Calculated properties

## hydroxylated α-cristobalite SiO2(101) (single silanols, 4.9 OH/nm²), band of the C-C stretch of CH bonded to two C and Ru (mixed with the bend of CH bonded to two C and Ru; scissor of CH2 bonded to two C; the higher in wavenumber of 2 such; one mode per cell) at the reacting site after the step Ru(chd)(CO)3 → Ru(chd)(CO)2* + CO (chd = 1,3-cyclohexadiene), 1.6 nm² cell
r2SCAN+rVV10 results
remark: the product may have lower forms
average length of the stretching bonds: 1.416 Å
Cartesian interatomic force constant along the bond: 30.4 eV/Å²
contrib. of named motion to band: 44 %